crystal, case, method, remark, result
product state of O-H* + CoCp2 → O-Co(C₅H₅)* + CpH on a-Al₂O₃ at 7.2 OH nm⁻², "reaction Co(C5H5)* + H2 → CoH* + CpH, 1.11 nm² periodic slab model", r2SCAN+rVV10, one patch of a glass that a learned potential made; the precursor's own reaction is doubtful; the reference surface isn't in its lowest form; the reference surface relaxed to a lower form; the slab has a lower form; the surface rearranged as it relaxed, Bader charge of the reacting Co atom at the transition state 0.86 e
bare Co(0001), "reaction [C4H7O]* + MoCl5 → Cl* + [C4H7O]MoCl4* at a full inhibitor layer of butanal (bound by butanal → C4H7O* + ½ H2; 6.1 per nm²), less one molecule per cell,, 1.47 nm² cell", r2SCAN+rVV10, the reference layer relaxed to a lower form, Bader charge of the reacting Co atom at the transition state 0.18 e; Bader charge of the reacting O atom at the transition state -1.20 e; Bader charge of the reacting Mo atom at the transition state 1.78 e; Bader charge of the reacting Cl atom at the transition state -0.57 e
bare Cu(111) surface, "reaction CoCp(CO)2 → Co(C5H5)(CO)* + CO* (CoCp(CO)2 = dicarbonyl(cyclopentadienyl)cobalt) at a full inhibitor layer of acetylacetone (enol) (bound by Hacac → C5H7O2* + ½ H2; 2.7 per nm²), 1.48 nm² periodic slab model", r2SCAN+rVV10, "the inhibitors move aside, over an unknown barrier", Bader charge of the reacting Co atom at the transition state 0.57 e; Bader charge of the reacting C atom at the transition state 0.62 e
"OH-terminated wz-CoO(0001), 5.7 bridge-bonded OH per nm², a model for cobalt's native oxide", "reaction Ru(EtCp)2 → C14H17Ru* + H* (by C-H scission, and then H2O leaves to the gas; Ru(EtCp)2 = bis(ethylcyclopentadienyl)ruthenium) at a full inhibitor layer of (dimethylamino)trimethylsilane (bound by SiMe3(NMe2) + H* → SiC3H9* + C2H7N; 2.8 per nm²), less one molecule per cell,, 1.40 nm² periodic slab model", r2SCAN+rVV10, -, Bader charge of the reacting Co atom at the transition state 1.22 e; Bader charge of the reacting O atom at the transition state -1.23 e; Bader charge of the reacting C atom at the transition state -0.43 e; Bader charge of the reacting H atom at the transition state 0.47 e
clean CoSi₂(111) surface with Si-Co-Si trilayer termination, "reaction aniline → C6H6N* + H* (by C-H scission), 1.10 nm² periodic slab model", r2SCAN+rVV10, -, Bader charge of the reacting Co atom at the transition state -0.54 e; Bader charge of the reacting Si atom at the transition state 0.61 e; Bader charge of the reacting C atom at the transition state -0.21 e; Bader charge of the reacting H atom at the transition state -0.19 e
"amorphous Si3N4 with 4.3 NH2 and 4.3 NH per nm², carrying the product of CoCp(CO)2 → Co(C5H5)(CO)* + CO", "reaction Co(C5H5)(CO)* + H2 → CoH(CO)* + CpH, 1.16 nm² cell", r2SCAN+rVV10, one patch of a glass that a learned potential made; the precursor's own reaction is doubtful; the reference surface relaxed to a lower form; the slab has a lower form, Bader charge of the reacting Co atom at the transition state 0.84 e
bare Ru(0001) surface, "reaction Co(CO)3(NO) → Co(CO)2(NO)* + CO* at a full inhibitor layer of (dimethylamino)trimethylsilane (bound by SiMe3(NMe2) → SiC5H14N* + ½ H2; 1.9 per nm²), less one molecule per cell,, 1.57 nm² periodic slab model", r2SCAN+rVV10, an unconfirmed saddle, Bader charge of the reacting Co atom at the transition state 0.63 e; Bader charge of the reacting C atom at the transition state 0.78 e